decomposition of adsorbed AlBr to Al and Br adatoms over aluminum-terminated Al₃Ti(110) / rev-vdW-DF2 / TS Al···Br distance (bond cleavage): 2.91 Å / modulus of the imaginary harmonic frequency of the transition structure on a rigid slab: 42 cm⁻¹ / net Bader charge of the adsorbate at the transition state: -0.56 e / change in forward activation energy on including zero-point energy: -0.02 eV
dissociation of adsorbed Al(CH₃)BrCl into adsorbed Al(CH₃)Cl and Br on the Al/Sc-terminated Al₃Sc(111) surface / rev-vdW-DF2 / TS Al···Br distance (bond cleavage): 3.38 Å / modulus of the imaginary harmonic frequency of the transition structure on a rigid slab: 29 cm⁻¹ / net Bader charge of the adsorbate at the transition state: -0.91 e / change in forward activation energy on including zero-point energy: 0.00 eV
the reaction Al(N(CH3)2)3Br* → Al(N(CH3)2)3* + Br* on Al-terminated Al3Ta(110) / rev-vdW-DF2 / TS Al···Br distance (bond cleavage): 3.03 Å / modulus of the imaginary harmonic frequency of the transition structure on a rigid slab: 54 cm⁻¹ / net Bader charge of the adsorbate at the transition state: -1.22 e / change in forward activation energy on including zero-point energy: -0.04 eV